transition-state theory on CCSD(T)//PBE0-D3(BJ) gives the gas-phase reaction InH2(NCO) → InH + HNCO (remark: not checked against measurements) a log10 k_uni (s⁻¹) in the high-pressure limit at 200 °C of -8.5, a log10 k_uni (s⁻¹) in the high-pressure limit at 300 °C of -4.6 and a log10 k_uni (s⁻¹) in the high-pressure limit at 400 °C of -1.9.
B2GP-PLYP-D3(BJ)//ωB97X-D3(BJ) gives the gas-phase dissociative ionization e⁻ + SiMe3(tBu) → SiMe3 + tBu⁺ + 2 e⁻ (remark: not checked against measurements) a thermodynamic threshold (T = 0 K) of 10.18 eV.
r2SCAN on r2SCAN+rVV10 geometries predicts that an unsupported (111) nanosheet comprising 5 cationic layers of orthorhombic Pca21-HfO2 (polarization along c, 1 NH2⁻ adsorbed on the positive surface and 1 H⁺ on the negative surface per 45 Å² cell) (remark: not checked against measurements) has an E_surf (mean of both faces, relative to the crystal and free NH3 at 0 K) of 1.15 J/m^2, an E − E_ref (ref.: bulk monoclinic P21/c with isolated NH3 at 0 K) of 382.9 meV per cation, an energy of the parent bulk crystal relative to the bulk monoclinic (P21/c) phase of 61.7 meV per cation and a ΔE per surface charge pair added by NH3 uptake, vs. the bare slab (negative if favorable) of -1.996 eV.
r2SCAN+rVV10 gives a surface N atom (bonded to 3 Al, and to Ru of the adsorbate; level with the adsorbate-free surface's top heavy atom; one of 2 alike) beside intact adsorbed RuCp2 on bare AlN(10-10) (coverage 1.08 per nm²) (remark: partly dissociated, with a bond stretched by over 18%) a min. N-Al bond distance of 1.81 Å, a largest bonded N–Al distance of 1.88 Å and a distance from surface N to the bonded Ru atom of the adsorbate of 2.30 Å.
transition-state theory on PBE0-D3(BJ) on r2SCAN+rVV10 geometries predicts that one Ne atom in amorphous silicon oxycarbide with 9% C and no H (modelled as Si42C10O64) (remark: not checked against measurements; the glass is a bond-switching model; uncertain by an order of magnitude or more; a real film may be far more permeable; in some cells the top is approximate, as no saddle converged) has a base-10 logarithm of the dilute-gas permeability P in mol/(m s Pa) at 25 °C, median across 5 cells of -18.2, a base-10 logarithm of the dilute-gas permeability P in mol/(m s Pa) at 200 °C, median across 5 cells of -16.5, a base-10 logarithm of the dilute-gas permeability P in mol/(m s Pa) at 400 °C, median across 5 cells of -15.6 and a base-10 logarithm of the dilute-gas permeability P in mol/(m s Pa) at 900 °C, median across 5 cells of -14.7.
ωB97M-V//ωB97X-D3(BJ) predicts that the gas-phase ion-pair formation e⁻ + RuCpEt(CO)2 → RuEt(CO)2⁺ + Cp⁻ + e⁻ (remark: not checked against measurements) has a thermodynamic threshold (T = 0 K) of 8.95 eV.
PBE0-D3(BJ) gives the gas-phase reaction GeMe2(NMe2)2 → GeMe(NMe2)2 + Me a DH_298 (bond dissociation enthalpy) of 312.1 kJ/mol and an entropy of reaction, ΔS_rxn (T = 298 K, P = 1 bar) of 168 J/(mol K).
PBEsol ΔSCF on r2SCAN+rVV10 geometries gives a C atom (bonded to H and 2 C; one of 3 alike) of intact adsorbed pyridine on amorphous Al2O3 with 7.2 OH per nm² (coverage 0.90 per nm²) (remark: not checked against measurements; one small patch, and a learned potential made the glass; the surface is metastable, as it has a lower form) a core-level C 1s binding-energy shift (relative to C bonded to H and 2 C in gaseous pyridine, 1.39 and 1.39 Å from its heavy neighbours) of 0.23 eV.
r2SCAN on r2SCAN+rVV10 geometries gives reacted AlHMe2 (split into CH4Al (on Si) and CH3 (on Si)) on clean Si(100)-p(2×2) with buckled dimers (θ = 0.85 nm⁻²) (remark: other products may be lower) a vacuum level (VL) shift due to the adsorbate, referenced to the adsorbate-free surface of -0.55 eV.
r2SCAN predicts that Cl on Si sites at the (211) twin boundary in C11b MoSi2 (one solute per 0.85 nm² of GB, occupying the most loosely packed Si site) (remark: not checked against measurements) has a solute segregation energy, referenced to a substitutional site in bulk MoSi2 (negative values favour segregation) of -1.77 eV.
ωB97X-D3(BJ) predicts that gaseous Rh(NO)⁻ (doublet, anion of: nitrosylrhodium) has a Rh–N interatomic distance of 1.692 Å.
CCSD(T)//ωB97X-D3(BJ) predicts that gaseous MoH2F4 (name: tetrafluorodihydridomolybdenum) (remark: not checked against measurements) has a vertical ionization potential of 12.00 eV, an IE_ad (rearranged cation structure) of 8.24 eV, a VEA of 2.81 eV, an adiabatic EA of 3.42 eV and a negative-ion vertical detachment energy of 3.86 eV.
LDA gives wurtzite AlN alloyed with Ca and Si at 8.33% and 8.33% of the cation sites, respectively (cell and ions relaxed to zero stress, single Al40Ca4Si4N48 SQS cell) (remark: the same calculation in r2SCAN+rVV10 missed its lab check) an ε∞,⊥ of 4.65 and a high-frequency relative permittivity ε∞ along c of 4.84.
r2SCAN gives an O atom (bonded to 3 Ga; 2.76 Å from the defect) at interstitial H (charge -1; as H on metal; nearest metals Ga at 1.6 Å, Ga at 2.5 Å, In at 2.7 Å, Ga at 2.9 Å and Ga at 3.4 Å) in amorphous In-Ga-Zn oxide (In:Ga:Zn = 1:4:1) (remark: such values missed their lab check; a learned potential made the glass; usually not the lowest form at this charge) an oxygen-17 quadrupolar coupling C_Q of 4.86 MHz and a η (EFG) of 0.38.
HISS predicts that a Si dangling bond (backed by three N) near the interface of SiO2 on Si3N4 (model 2) (distance from interface 1 into the amorphous Si3N4: 5.4 Å) (remark: one site in one model; a metastable level in HSE06; the same calculation in HSE06 missed its lab check) has a (+1/0) charge transition level above the a-Si3N4 VBM of 2.26 eV.
ωB97X-D3(BJ) predicts that gaseous InCl3(CO)⁻ (doublet, anion of: carbonyltrichloroindium) (remark: the ion is at best metastable) has an indium–chlorine distance (centre to ligand) of 2.394 Å, an In–C interatomic distance of 2.323 Å, a smallest C–In–Cl valence angle of 107 °, a maximum C–In–Cl valence angle of 116 °, a smallest Cl–In–Cl bond angle of 108 ° and a largest chlorine–indium–chlorine bond angle of 109 °.
PBE0-D3(BJ) on r2SCAN+rVV10 geometries gives the reaction Si-Si + HF → Si-F + H-Si of one molecule with one Si-Si bond in hydrogenated a-Si containing 10 atomic percent hydrogen (represented by H12Si108) (attack on Si bonded to 4 Si at one representative 2.36 Å bond, displacing Si bonded to 4 Si at 88°, 102° and 111° to the breaking bond) (remark: a learned potential made the glass; the highest of 2 saddles) a calculated gamma-point energy gap of the simulation cell at the TS geometry of 2.22 eV.
r2SCAN ΔSCF on r2SCAN+rVV10 geometries gives a Cl atom (in ClMoO2; bonded to Mo) of reacted MoO2Cl2 (split into ClMoO2 (on Ga and O) and Cl (on Zn)) on bare amorphous InGaZnO4 (coverage 0.86 per nm²) (remark: its lab check passed, but had no case like this; one small patch, and a learned potential made the glass; other products may be lower) an EB(Cl 2p3/2) (adsorbate-free surface E_vac = 0, calibrated to one experimental line) of 206.03 eV.
r2SCAN+rVV10 predicts that atomic H adsorbed on Ge(100)-(2×1), with one H on each dimer atom (coverage 0.78 per nm²) (remark: at best metastable, as a reacted form is lower in r2SCAN+rVV10; a bond of the surface opens) has a shortest bond from adsorbate H to surface Ge of 1.54 Å.
ωB97M-V/C-PCM//B3LYP-D4 gives neutral hydrolysis of the Hf–N bond of Hf(OH)3-NH2 (a model cluster for the oxidized hafnium nitride surface) in water (+3 explicit H2O, pure H2O, hydrolysis) (remark: this method missed its lab check; includes the metal's uptake of water; the metal may hold too few waters) a ΔG(separated reactants → reactant complex) at 25 °C of -167.4 kJ/mol, a ΔG‡ (Hf–N cleavage, 25 °C, vs. separated reactants) of -105.5 kJ/mol and a Gibbs energy ΔG of the post-reactive complex relative to the reactants at infinite separation (25 °C) of -148.9 kJ/mol.
ωB97M-V/SMD//B3LYP-D4 gives the first intermediate in the aqueous cleavage of the Si-Si bond of Si(OH)3-SiH3 (a cluster model of silicon) by OH⁻ (no further explicit waters, etchant at 1 mol/L, associative path; at this point: adduct) a Si(central)–Si(leaving) Wiberg index of 0.83, an IAO-derived charge of the silicon center of 1.56 e and a leaving Si atom charge (IAO) of 0.21 e.
RPBE//rev-vdW-DF2 gives the dissociation of adsorbed CH2CHCCH into adsorbed CHCHCCH and H on Cu(111) (remark: not checked against measurements) an energy change of the surface reaction, each species adsorbed on its own of 0.86 eV.
r2SCAN predicts that B segregated at the Σ9 (221)[1-10] symmetric tilt grain boundary in fcc Ir (solute in place of a boundary-plane Ir atom, 1 per 0.89 nm²) (remark: this method missed its lab check) has an energy of the segregated solute minus that of the solute on an interstitial site in bulk Ir of -0.35 eV.
r2SCAN-D4//PBE0-D3(BJ) gives the gas-phase reaction Si(OMe)4 + NH3 → Si(NH2)(OMe)3 + MeOH (remark: not checked against measurements) a ΔH_298K for the reaction of 50.4 kJ/mol.